Calculated properties

crystal & system & theory & remark & core-level O 1s binding energy (from the vacuum level of the adsorbate-free surface, calibrated to one measured line) [eV] & core-level O 1s binding-energy shift (relative to the substrate's own line) [eV] & initial-state part of the O 1s shift (relative to the substrate's own line) [eV] & final-state (screening) part of the O 1s shift (relative to the substrate's own line) [eV] \\
\hline
amorphous SiO$_2$ surface with OH at an areal density of 4.1 nm⁻² & surface O atom (bonded to Si, and to B of the adsorbate; 0.5 Å below the adsorbate-free surface's top heavy atom; one of 3 alike) beside the adsorbed product of the step O-H* + (O)2BCl* → (O)3B* + HCl (earlier: BCl3 binds at O-H and loses Cl as HCl, then the grafted group loses Cl as HCl to another O-H), adsorbed at a surface density of 0.69 × 10¹⁴ per cm² & r2SCAN ΔSCF on r2SCAN+rVV10 geometries & its lab check passed, but had no case like this; one small patch, and a learned potential made the glass; the surface is metastable, as it has a lower form; the product may have lower forms & 538.22 & 0.02 & -0.29 & 0.31 \\